Simulation summary

formula; space group; theory; result
VZn; No. 123; r2SCAN; "perceptual lightness L* 78; redness (a*) 0.00; CIELAB yellow-blue coordinate b* -7; chroma in the CIE L*a*b* colour space 7"
cubic double perovskite Ba2CaOsO6; -; r2SCAN; "shear modulus 61.4 GPa; Young's modulus of elasticity 158 GPa; Poisson's coefficient ν 0.29; ρ 6.82 g/cm^3; K 125 GPa; universal anisotropy 0.08"